Simulation summary

Calculations on the gas-phase dissociative ionization e⁻ + BuPO3H2 → CH3CH2CH2CH2PO2OH + H⁺ + 2 e⁻ (parent molecule: butylphosphonic acid) with PBE0-D3(BJ)//ωB97X-D3(BJ) (remark: not checked against measurements) yield a thermochemical threshold at 0 K of 18.23 eV.
Calculations on the gas-phase dissociative ionization e⁻ + FeCpH(CO) → FeCpH + CO⁺ + 2 e⁻ with B2GP-PLYP-D3(BJ)//ωB97X-D3(BJ) (remark: not checked against measurements) yield a thermochemical threshold at 0 K of 15.09 eV.
With r²SCAN-D4//ωB97X-D3(BJ), we obtain for the electron-induced heterolytic cleavage MnBr2 → MnBr⁺ + Br⁻ in the gas phase (remark: not checked against measurements) a thermochemical threshold at 0 K of 8.42 eV.
With B2GP-PLYP-D3(BJ)//ωB97X-D3(BJ), we obtain for I-atom loss on electron ionization of gaseous AlF2I (products: AlF2⁺ + I + 2 e⁻) (remark: not checked against measurements) a thermochemical threshold at 0 K of 12.12 eV.
With r²SCAN-D4//ωB97X-D3(BJ), we obtain for the gas-phase dissociative electron attachment e⁻ + MoOCl(NEt2) → MoO(NEt2) + Cl⁻ (remark: not checked against measurements; a ground state's spin is unsure) a thermochemical threshold at 0 K of 0.89 eV.
With CCSD(T)//ωB97X-D3(BJ), we obtain for the gas-phase dissociative ionization e⁻ + Hf(OH)2 → Hf(OH) + OH⁺ + 2 e⁻ (remark: not checked against measurements) a thermochemical threshold at 0 K of 18.60 eV.
Calculations on the gas-phase ion-pair formation e⁻ + CFClI2 → CFI2⁺ + Cl⁻ + e⁻ with CCSD(T)//ωB97X-D3(BJ) (remark: not checked against measurements) yield a thermochemical threshold at 0 K of 7.21 eV.
Calculations on Cl-atom loss on electron ionization of gaseous SiHFClBr (products: SiHFBr⁺ + Cl + 2 e⁻) with r²SCAN-D4//ωB97X-D3(BJ) (remark: not checked against measurements) yield a thermochemical threshold at 0 K of 12.77 eV.